Task: estimate the r2SCAN result for ThHfFe2H6 in R-3m.
Answer: m*<sub>DOS</sub> (electrons) 8.8 m0, N<sub>C</sub> (300 K) 6.6e+20 cm^-3, ΔE to next CB 0.28 eV, hole effective mass m<sub>h</sub>* 1.7 m0, hole density-of-states effective mass 4.3 m0 and valence-band effective DOS at 300 K 2.3e+20 cm^-3

Q: What does r²SCAN+rVV10 give for ordered Rb<sub>1.5</sub>Na<sub>0.5</sub>AgBi in Pm?
A: The m*<sub>DOS</sub> (electrons) is 0.21 m0, the N<sub>C</sub> (300 K) is 2.3e+18 cm^-3, the ΔE to next CB is 0.32 eV, the hole effective mass m<sub>h</sub>* is 2.5 m0, the hole density-of-states effective mass is 4.3 m0 and the valence-band effective DOS at 300 K is 2.3e+20 cm^-3.

Q: What does r2SCAN give for Na3La9O3(BO3)8 in P-62m?
A: The m*<sub>DOS</sub> (electrons) is 1.4 m0, the N<sub>C</sub> (300 K) is 4.3e+19 cm^-3, the ΔE to next CB is 0.28 eV, the hole effective mass m<sub>h</sub>* is 2.8 m0, the hole density-of-states effective mass is 3.7 m0 and the valence-band effective DOS at 300 K is 1.8e+20 cm^-3.

Q: What does r2SCAN give for Y<sub>2</sub>Si<sub>2</sub>O<sub>7</sub> in Pnma?
A: The m*<sub>DOS</sub> (electrons) is 0.49 m0, the N<sub>C</sub> (300 K) is 8.5e+18 cm^-3, the ΔE to next CB is 0.46 eV, the hole effective mass m<sub>h</sub>* is 4.8 m0, the hole density-of-states effective mass is 6.8 m0 and the valence-band effective DOS at 300 K is 4.4e+20 cm^-3.